Simulation summary

Crystal & Space group & Functional & Remark & Formation energy [eV/atom] \\
\hline
Cd$_{2}$HgZn$_{2}$Te$_{5}$ & I$\bar{4}$m2, #119 & r2SCAN meta-GGA & - & -0.48 \\
YAgCd & C2/m, #12 & AM05 & doubtful: it includes the strain energy of another functional's geometry & -0.31 \\
Mg4Zn2Se5Te & P3m1 & DFT (PBEsol) & - & -0.94 \\
TiPdPt6 & C2/m & PET-OMAD-S (machine-learned potential) & - & -0.46 \\
Zr$_{3}$CuN & Cmcm, #63 & vdW-DF-C09 & doubtful: it includes the strain energy of another functional's geometry & -1.06 \\
Ta$_{2}$VW$_{3}$ & P4/mmm, #123 & MACE-MPA-0 (machine-learned potential) & - & -0.07 \\
AuLiS & Cmcm, #63 & DFT (PBEsol) & - & -0.66 \\
GaSbO$_{4}$ (gallium antimonate) & C2/m, #12 & r2SCAN meta-GGA & - & -1.72 \\
Cr$_{2}$ZnC & R$\bar{3}$m, #166 & DFT-LDA & doubtful: it includes the strain energy of another functional's geometry & -0.04 \\
HfZrSi$_{4}$C$_{6}$ & Cm, #8 & DFT (PBEsol) & - & -0.07 \\
AgSn & Pm$\bar{3}$m, #221 & r2SCAN meta-GGA & - & 0.21 \\
Ti$_{2}$W$_{5}$ & C2/m, #12 & DFT (PBEsol) & - & -0.05 \\
TaRu6Al5 & Cmmm & SCAN+rVV10 & doubtful: it includes the strain energy of another functional's geometry & -0.87 \\
Co$_{3}$CuAl$_{3}$ & R3m, #160 & DFT (PBEsol) & doubtful & -0.06 \\
Ni$_{5}$Co$_{2}$SiGe$_{3}$ & P3m1, #156 & WC & doubtful: it includes the strain energy of another functional's geometry & -0.26 \\
AgLi$_{2}$InF$_{6}$ & R3, #146 & vdW-DF3-opt1 & doubtful: it includes the strain energy of another functional's geometry & -2.46 \\